Computed values

| Crystal | System | Functional | Remark | Result |
|---|---|---|---|---|
| Mo(110)-(2×1) with 0.5 ML of O in threefold hollow sites | surface Mo atom (bonded to O and 10 Mo, and to O of the adsorbate; 1.1 Å below the adsorbate-free surface's top heavy atom) beside intact adsorbed MeOH, 0.89 nm⁻² coverage | r2SCAN+rVV10 | - | bond length Mo-O 2.04 Å; shortest bond length Mo-Mo 2.59 Å; longest bond length Mo-Mo 3.18 Å; bond length Mo-O (to the adsorbate) 2.41 Å |
| α-cristobalite SiO2(101) with 4.9 single silanols per nm² | Mo atom (in C3H7Cl3MoO; bonded to O and 3 Cl, and to 2 O of the surface) of the adsorbed product of the step O-MoCl4* + iPrOH → O-MoCl3(OiPr)* + HCl (earlier: MoCl5 binds at O-H and loses Cl as HCl), coverage 0.61 per nm² | r2SCAN+rVV10 | the product may have lower forms | bond length Mo-O 1.80 Å; shortest bond length Mo-Cl 2.26 Å; longest bond length Mo-Cl 2.43 Å; shortest bond length Mo-O (to the surface) 1.88 Å; longest bond length Mo-O (to the surface) 2.34 Å; height above the adsorbate-free surface's top heavy atom 1.3 Å |